Calculated properties

gaseous RuCpCl(CO), name: carbonylchloro(cyclopentadienyl)ruthenium by G0W0@ωB97X-D3(BJ)//ωB97X-D3(BJ) (remark: not checked against measurements) => negative of the energy of occupied level 19 relative to vacuum, counted from the highest, degenerate levels grouped 28.1 eV, negative of the energy of occupied level 20 relative to vacuum, counted from the highest, degenerate levels grouped 34.6 eV
gaseous RuBr(CO)4, name: bromotetracarbonylruthenium by G0W0@ωB97X-D3(BJ)//ωB97X-D3(BJ) (remark: not checked against measurements) => negative of the energy of occupied level 19 relative to vacuum, counted from the highest, degenerate levels grouped 35.7 eV
gaseous Si(NEtMe)(OMe)3, name: (ethylmethylamino)trimethoxysilane by G0W0@ωB97X-D3(BJ)//ωB97X-D3(BJ) => negative of the energy of occupied level 19 relative to vacuum, counted from the highest, degenerate levels grouped 19.8 eV
gaseous RuH(hfac)(CO)2, name: dicarbonyl(hexafluoroacetylacetonato)hydridoruthenium by G0W0@ωB97X-D3(BJ)//ωB97X-D3(BJ) (remark: not checked against measurements) => negative of the energy of occupied level 19 relative to vacuum, counted from the highest, degenerate levels grouped 17.3 eV, negative of the energy of occupied level 20 relative to vacuum, counted from the highest, degenerate levels grouped 17.7 eV, negative of the energy of occupied level 21 relative to vacuum, counted from the highest, degenerate levels grouped 18.6 eV, negative of the energy of occupied level 22 relative to vacuum, counted from the highest, degenerate levels grouped 18.8 eV, negative of the energy of occupied level 23 relative to vacuum, counted from the highest, degenerate levels grouped 19.5 eV, negative of the energy of occupied level 24 relative to vacuum, counted from the highest, degenerate levels grouped 20.6 eV